Calculated properties

With PBE+D3, we obtain for a neutral C interstitial in 4H-SiC (space group P63mc) (72-atom cell) a cell spin magnetic moment of 2 Bohr magnetons and a largest local magnetic moment (spin contribution) of 0.343 Bohr magnetons.

Calculations on the neutral Ag vacancy in KRbAgAlF6 (space group No. 216) (40-atom supercell) with DFT (PBEsol) yield a mean radial displacement of the defect's first coordination shell (positive outward) of 0.042 angstrom and a largest displacement of a host atom of 0.348 angstrom.

Calculations on InGa3N3As (space group No. 8) with PET-OMAD-S (machine-learned potential) (remark: doubtful: the cell and its end members may not have kept one structure) yield an alloy formation enthalpy from the Cm parent compounds In4N3As and Ga4N3As of 48.17 meV per atom.

Calculations on MgCdTe2 (space group R3m) with DFT (PBEsol) yield a calculated min. direct gap of 1.276 eV.

With PET-OMat-S (machine-learned potential), we obtain for W2Mo (space group I4/mmm) a ΔH_f of -0.01 eV per atom.

With DFT (PBE), we obtain for Zn4Cd4S4Se3Te (space group No. 6) a mean interatomic distance between cadmium and its 4 nearest neighbouring atoms of 2.631 angstrom and a mean interatomic distance between zinc and its 4 nearest neighbouring atoms of 2.471 angstrom.

With DFT (PBEsol), we obtain for La2ScAlO6 (lanthanum scandium aluminum oxide) (space group No. 148) an average high-frequency dielectric constant of 4.974, a polarization-averaged long-wavelength refractive index of 2.230 and a signed birefringence (n_ε − n_ω) of -0.070.

With DFT (PBE), we obtain for Ni2GeSi (space group No. 4) (remark: doubtful: it includes the strain energy of another functional's geometry) a ΔH_f of -0.20 eV per atom.